r2SCAN predicts that triclinic Ag$_6$ZnGa (P$\bar{1}$) has a closest Ag–Zn contact distance of 2.68 Å and a closest Ag–Ga contact distance of 2.69 Å.

HSE06 gives tetragonal BiFeO$_4$ (I4$_1$/a) a theoretical band gap of 0.99 eV.

r2SCAN predicts that triclinic BaNiScS$_3$ (P$\bar{1}$) has a conduction-band effective mass of 5.50 m₀.

r2SCAN+U predicts that monoclinic Pb$_2$Pu$_2$O$_7$ (Cm) has a net magnetization of 0.39 T.

HSE06 gives tetragonal SrPd$_2$O$_4$ (I4$_1$/a) a maximum absolute local magnetic moment on Pd (atomic-sphere integration) of 0.48 Bohr magnetons and a maximum absolute local magnetic moment on O (atomic-sphere integration) of 0.21 Bohr magnetons.

r2SCAN predicts that Sc3Ir2PdAl3 (P-62m) has a closest Pd–Al contact distance of 2.57 Å, a closest Ir–Al contact distance of 2.60 Å and a closest Sc–Ir contact distance of 2.81 Å.

r2SCAN predicts that monoclinic HfZrTiNiPd$_3$As$_4$ (Pm) has an avg. Bader vol. (Hf) of 13.5 Å^3, an avg. Bader vol. (Zr) of 13.7 Å^3, an avg. Bader vol. (Ti) of 10.6 Å^3, an avg. Bader vol. (Ni) of 12.8 Å^3, an avg. Bader vol. (Pd) of 18.2 Å^3 and an avg. Bader vol. (As) of 20.7 Å^3.

r2SCAN predicts that hexagonal Ti$_6$FeGa$_2$ (P$\bar{6}$2m) has a reflectivity at 450 nm of 48 %, a reflectivity at 550 nm of 52 %, a reflectivity at 633 nm of 51 % and a reflectivity at 650 nm of 51 %.